{"formula": "H-passivated GaN(0001̄)", "case": "reaction SiH2(g) + H* → SiH3* (insertion in a surface bond) at a surface N atom, H on 3 of every 4 surface atoms, 1.05 nm² slab cell", "xc": "rev-vdW-DF2//r²SCAN+rVV10", "remark": "not checked against measurements; a structure isn't fully relaxed", "adsorption energy before reaction (negative if bound) [eV]": -2.59, "reaction energy (from the separated reactants to the product) [eV]": -2.95}
{"formula": "magnesium zinc oxide MgZnO₂", "sg": "Pmc2₁", "case": "Zn-site Cd, ordered alloy", "xc": "DD-RSH-CAM", "remark": "not converged with the cell's size", "emission width at 300 K (electron capture at charge +1) [eV]": 0.68}
{"formula": "adsorbate-free β-Si₃N₄(0001)", "case": "F atom (in C5HF6O2; bonded to C; one of 6 alike) of reacted hexafluoroacetylacetone (enol) (split into C5HF6O2 (on N and Si) and H (on N)), coverage 0.67 × 10¹⁴ cm⁻²", "xc": "PBEsol ΔSCF on r²SCAN+rVV10 geometries", "remark": "not checked against measurements; the surface is metastable, as it has a lower form; other products may be lower", "core-level F 1s binding-energy shift (relative to F bonded to C in gaseous Hhfac, a mean over 6 such atoms) [eV]": -1.38}
{"formula": "F-covered amorphous SiO₂ (4.1 F atoms/nm²)", "case": "etch step (*O)3SiF + H(g) → (*O)2SiHF + *O• (H• breaking the Si-O back bond, from the Si side), starting geometry around one Si atom: Si-F bond of 1.56 Å, Si-O bonds of 1.61, 1.62 and 1.63 Å, in a cell of 1.45 nm²", "xc": "r²SCAN+rVV10", "remark": "one patch of a glass that a learned potential made; one site of one small amorphous model; the surface is metastable, as it has a lower form", "zero-point correction to the activation barrier (from the adsorbed state) [eV]": 0.08, "zero-point correction to the transition-state energy (relative to the separated reactants) [eV]": 0.13, "zero-point correction to the adsorption energy before reaction [eV]": 0.05, "zero-point correction to the reaction energy (from the separated reactants to the product) [eV]": 0.17}
{"formula": "pristine Mo(110)", "case": "band of the rock of CH3 bonded to C (mixed with the twist of CH2 bonded to C and Zn; the 5th highest in wavenumber of 5 such; one mode per cell) at the reacting site after the step ZnEt2 → ZnEt* + Et*, 1.1 nm² surface cell", "xc": "rev-vdW-DF2", "remark": "such values missed their lab check in r2SCAN+rVV10; the product may have lower forms", "harmonic wavenumber [cm-1]": 876}
{"formula": "polar Pca2₁ orthorhombic ZrO₂", "case": "(011) film, ε_biax = +1%, homogeneous ferroelectric switching, oxygen-crossing path, Pbcm intermediate structure", "xc": "DFT-r2SCAN", "remark": "the same calculation in r2SCAN+rVV10 missed its lab check; real films switch at far lower fields", "intrinsic coercive field from the path's steepest slope (forward) [MV/cm]": 14.4, "intrinsic coercive field from the path's steepest slope (backward) [MV/cm]": 14.4}
{"formula": "Al", "sg": "Fm3̄m", "case": "randomly distributed substitutional Mo on Al sites, c = 2.9/100 per lattice site", "xc": "DFT-PBEsol", "density [g/cm³]": 3.00, "volume change from the perfect crystal with as many sites (uncertain by 0.5 points or more) [%]": -1.0}
{"formula": "cubic Y₂O₃", "case": "Y-site Zr adjacent to O-site F, charge -1, spin 1/2, on the Y site with 6 O at a mean 2.28 Å, about C1 symmetry, nucleus: Y with 6 O at 2.23 to 2.36 Å, 3.76 Å from the atom with the most spin", "xc": "DD-PBE0 on HSE06 geometries", "net spin on the atom (in its Voronoi cell) [electrons]": 0.117}
{"formula": "H loss from Si₃H₈* to give SiH₃SiH₂SiH₂* and H* on the Si-terminated (112) facet of tetragonal-phase MoSi₂ already carrying 5.6 I adatoms per nm²", "case": "supercell area of 1.24 nm²", "xc": "harmonic transition-state theory on rev-vdW-DF2", "remark": "this method missed its lab check on clean surfaces' barriers; the barrier may be far too high, as the path may not begin at the reactant's lowest pose; the surface itself rearranges; the layer rearranges into a higher form than its reference, and a lower one may exist; the search may have missed a lower arrangement of the layer", "log10 of the reaction probability per collision from the gas (300 °C, if the layer doesn't block it)": -11.2}
{"formula": "magnesium zinc selenide MgZn₇Se₈", "sg": "F4̄3m", "case": "Mg-site Rh, ordered alloy", "xc": "DFT-HSE06", "emission width at 300 K (hole capture at charge -1) [eV]": 0.29}
{"formula": "bare silicon (001) surface with a 2×1 reconstruction", "case": "band of the Si-C stretch of CH3 bonded to Si (mixed with the wag of SiH2 bonded to C and Ge; one mode per cell) at the reacting site after the step SiH3CH3(g) → SiH2CH3* + H* (at neighbouring atoms of two dimers in one row (bare Ge and bare Ge)), 2.4 nm² surface cell", "xc": "r²SCAN+rVV10", "remark": "the product may have lower forms", "share of the named motion in the band [%]": 79}
{"formula": "interstitial H near the interface of SiO₂ on Si₀.₇₅Ge₀.₂₅(001) strained to Si", "case": "0.9 Å inside a-SiO₂ from interface 2, coordinated by 1 O (q = +1) or 1 Si (q = -1)", "xc": "DFT-HSE06", "remark": "one site in one model; its rebonding leaves an atom further out short of a bond; a lower state of another sort isn't counted; this method missed its lab check; includes rebonding", "vertical level above valence band of Si0.75Ge0.25 (charge 0 to -1) [eV]": 0.93, "relaxation energy after the vertical transition (charge 0 to -1) [eV]": 0.29, "mass-weighted displacement ΔQ between the charge states (0/-1) [amu^½ Å]": 3.5}
{"formula": "beta-Ga₂O₃", "case": "O-site Cl adjacent to O-site C, charge 0, spin 1/2, on the O site with 3 Ga at a mean 1.91 Å and the O site with 4 Ga at a mean 2.01 Å, about Cs symmetry, nucleus: C with 4 Ga at 1.91 to 2.19 Å, part of the defect and with the most spin", "xc": "DFT-HSE06", "remark": "this charge is never the stable one", "principal ¹³C hyperfine value (smallest in size) [MHz]": -14.4, "principal ¹³C hyperfine value (middle in size) [MHz]": -14.9, "principal ¹³C hyperfine value (largest in size) [MHz]": 162, "core-polarization part of the isotropic ¹³C hyperfine coupling [MHz]": -67.6}
{"formula": "amorphous In-Ga-Zn-O (In:Ga:Zn = 2:1:1)", "case": "O atom (of a hydroxyl; neighbours In at 2.10 Å (which has 5 O), In at 2.17 Å (5 O), In at 2.27 Å (6 O); H at 0.997 Å; 1.0 Å from the defect) at interstitial H (charge +1; as a hydroxyl; nearest metals In at 2.4 Å, In at 2.5 Å, Ga at 2.6 Å, In at 2.8 Å and In at 3.0 Å), broadening width 1 eV, energies corrected to reproduce the experimental peak in ZnO", "xc": "r²SCAN with a full core hole", "remark": "not checked against measurements; a learned potential made the glass", "peak cross-section of the O K-edge absorption (1st of 2 peaks) [Mb]": 1.15, "peak cross-section of the O K-edge absorption (2nd of 2 peaks) [Mb]": 1.15}
{"formula": "amorphous In-Ga-Zn-O (In:Ga:Zn = 1:3:6)", "case": "hydroxyl's O at interstitial H (charge -1; with two electrons trapped on metals)", "xc": "LAK on r²SCAN geometries", "remark": "such values missed their lab check; a learned potential made the glass; some sites may ionize in a larger cell; some sites include a lasting rearrangement of the glass; most sites are probably less stable than at charge +1", "size of the quadrupole coupling C_Q of ¹⁷O (mean over 32 sites) [MHz]": 5.63, "size of the quadrupole coupling C_Q of ¹⁷O (lowest of 32 sites) [MHz]": 3.84, "size of the quadrupole coupling C_Q of ¹⁷O (highest of 32 sites) [MHz]": 7.21, "scatter (1σ) of the size of the quadrupole coupling C_Q of ¹⁷O (over 32 sites) [MHz]": 0.91, "size of the quadrupole coupling C_Q of ¹⁷O (mean over the 7 sites where it's bonded to 1 Ga and 1 Zn) [MHz]": 6.14, "size of the quadrupole coupling C_Q of ¹⁷O (mean over the 9 sites where it's bonded to 1 Ga and 2 Zn) [MHz]": 5.30}
{"formula": "pristine Ru(0001)", "case": "band of the rock of CH3 bonded to N (the 2nd highest in wavenumber of 3 such; one mode per cell) at the reacting site before the step NMe2* → NMe* + CH3* (earlier: NMe2 is adsorbed alone), 1.0 nm² surface cell", "xc": "rev-vdW-DF2", "remark": "not checked against measurements", "infrared intensity (per cell, field normal to the surface) [km/mol]": 0.0}